Calculated properties

Formula & Space group & lab value & Method & Formation energy from the elements [eV/atom] \\
\hline
pseudowollastonite-type strontium metasilicate & - & formation enthalpy -1633.9 kJ/mol (298 K) & r2SCAN+rVV10 & -3.31 \\
Ag2MgSiTe4 & I-42m, #121 & - & r²SCAN & -0.33 \\
ZrSnO4 & Cmmm, #65 & - & HSEsol & -2.69 \\
ZnBeSe2 & P-4m2, #115 & - & r²SCAN & -0.87 \\